Computed values

We ran RPBE on r2SCAN geometries on the Ti_Si defect in cubic CoSi2 (Fm-3m) (element-rich limits at μi = μi(pure element) or where a vacancy formation energy reaches zero, other compounds neglected) (remark: not checked against measurements) and found that its solution energy of Ti under Co-rich conditions, relative to bulk Ti is -0.82 eV and its solution energy of Ti under Si-rich conditions, relative to bulk Ti is -0.20 eV.

We ran PBEsol on r2SCAN geometries on an La atom inserted into amorphous SiOCN containing 11% H (charge state +1, EF at midgap, averaged over the lowest-energy site of each cell) (remark: not checked against measurements; the glass is a bond-switching model) and found that its solution energy relative to bulk La is -1.98 eV and its solution energy relative to a free La atom is -6.72 eV.

We ran r2SCAN+rVV10 on one H2 molecule in non-crystalline InGaZnO4 (lowest-energy site in one cell, centered 2.04 Å from the nearest atom of the pristine glass, shortest contact H–O 1.99 Å) (remark: not checked against measurements; a learned potential made the glass; bonds of the glass change; for the intact gas, which may also react with the glass) and found that its gas insertion energy E_ins (w.r.t. the free gas, negative for binding) is 0.23 eV and its ZPE correction to the solution energy is 0.17 eV.

When Cu interstitial in a-La2O3 (charge state +1, EF at midgap, averaged over the lowest-energy site of each cell) is calculated with r2SCAN+rVV10 on r2SCAN geometries (remark: not checked against measurements; a learned potential made the glass; the glass settled further in some cells), the solution energy relative to bulk Cu is 0.02 eV and the solution energy relative to a free Cu atom is -4.11 eV.

We ran r2SCAN+rVV10 on one H2O molecule in amorphous HfAl2O5 (at one cell's lowest site, centred 2.1 Å from the nearest atom of the undisturbed glass, closest contact H to O 1.38 Å) (remark: not checked against measurements; a learned potential made the glass; bonds of the glass change; for the intact gas, which may also react with the glass) and found that its gas insertion energy E_ins (w.r.t. the free gas, negative for binding) is -0.47 eV and its ZPE correction to the solution energy is 0.12 eV.

When the Cu_C defect in cubic TaC (Fm-3m) (element-rich limits at μi = μi(pure element) or where a vacancy formation energy reaches zero, other compounds neglected) is calculated with r2SCAN (remark: not checked against measurements), the solution energy of Cu under Ta-rich conditions, relative to bulk Cu is 2.76 eV and the solution energy of Cu under C-rich conditions, relative to bulk Cu is 3.39 eV.

When Na interstitial in a-InGaZnO4 (charge state +1, EF at midgap, averaged over the lowest-energy site of each cell) is calculated with r2SCAN+rVV10 on r2SCAN geometries (remark: not checked against measurements; a learned potential made the glass), the solution energy relative to bulk Na is -2.94 eV and the solution energy relative to a free Na atom is -4.07 eV.

When an interstitial K atom in a-SiO2 with an OH:Si ratio of 1:6 (charge state +1, EF at midgap, averaged over the lowest-energy site of each cell) is calculated with PBEsol on r2SCAN geometries (remark: not checked against measurements; the glass is a bond-switching model), the solution energy relative to bulk K is -2.50 eV and the solution energy relative to a free K atom is -3.43 eV.

We ran HSE06 on r2SCAN geometries on an interstitial metal impurity, Mg, in hydrogenated amorphous Si with 10 at.% H (charge state +2, EF at midgap, averaged over the lowest-energy site of each cell) (remark: not checked against measurements; a learned potential made the glass; the glass settled further in some cells) and found that its solution energy relative to a free Mg atom is -1.09 eV.

When one He atom in phosphosilicate glass with one P to eight Si (modelled as Si32P4O74) (at one cell's lowest site, centred 3.04 Å from the nearest atom of the undisturbed glass, closest contact He to O 3.05 Å) is calculated with r2SCAN+rVV10 (remark: not checked against measurements; the glass is a bond-switching model), the gas insertion energy E_ins (w.r.t. the free gas, negative for binding) is -0.04 eV and the ZPE correction to the solution energy is 0.01 eV.

When one triplet O2 molecule in organosilicate glass (SiCOH) with one methyl group to three Si (modelled as Si30C10O55H30) (at one cell's lowest site, centred 2.71 Å from the nearest atom of the undisturbed glass, closest contact O to H 2.76 Å) is calculated with PBE0-D3(BJ) on r2SCAN+rVV10 geometries (remark: not checked against measurements; the glass is a bond-switching model; the search can miss sites where the gas takes an electron or reacts), the gas insertion energy E_ins (w.r.t. the free gas, negative for binding) is -0.19 eV.

We ran rev-vdW-DF2 on r2SCAN+rVV10 geometries on one Ne atom in normal-density amorphous SiO2 generated by bond switching (lowest-energy site in one cell, centered 3.11 Å from the nearest atom of the pristine glass, shortest contact Ne–O 3.11 Å) (remark: not checked against measurements; the glass is a bond-switching model) and found that its gas insertion energy E_ins (w.r.t. the free gas, negative for binding) is -0.10 eV.

When the Pd_Ni defect in orthorhombic NiSi (Pnma) is calculated with r2SCAN (remark: not checked against measurements), the dissolution energy of Pd with elemental bulk Pd and Ni as reference states is 0.23 eV.

We ran HSE06 on r2SCAN geometries on Mo interstitial in a-Zr2Al2O7 (charge state +2, EF at midgap, averaged over the lowest-energy site of each cell) (remark: not checked against measurements; a learned potential made the glass) and found that its solution energy relative to a free Mo atom is -4.25 eV.

When an interstitial Co atom in borosilicate glass with a B:Si ratio of 4:15 (charge state -1, EF at midgap, averaged over the lowest-energy site of each cell) is calculated with r2SCAN (remark: not checked against measurements; the glass is a bond-switching model), the solution energy relative to bulk Co is 4.96 eV and the solution energy relative to a free Co atom is 0.33 eV.

When one H atom captured by the C monovacancy in hexagonal V2AlC (P63/mmc) (hydrogen absorbed from gaseous H2 at a site bordered by 6 V, counting the cost of creating the vacancy by moving one C to its elemental phase) is calculated with RPBE on rescaled r2SCAN geometries (remark: not checked against measurements), the dissolution energy neglecting zero-point vibrations is 1.69 eV and the dissolution energy with r2SCAN zero-point correction is 1.73 eV.